First-principles data

Task: estimate the ωB97X-D3(BJ) result for gaseous Ni(CO)3(py)⁻ (doublet, anion of: tricarbonyl(pyridine)nickel).
Answer: max. bond angle C-Ni-N 108 deg